Simulation summary

formula	case	functional	remark	shortest adsorbate-to-substrate Si–Co bond distance [Å]	shortest bond between an Si atom of the adsorbate and an Si atom of the surface [Å]	max. Si-H bond length (adsorbate) [Å]	length of the longest Si-Si bond within the adsorbed species [Å]
SiH3SiHSiH3 adsorbed on Si-terminated CoSi2(111) precovered with 2.7 Me-amd per nm²	1.49 nm² cell, Me-amd: N,N'-dimethylacetamidinate	rev-vdW-DF2	the layer has a lower arrangement that the search missed	2.33	2.71	1.54	2.40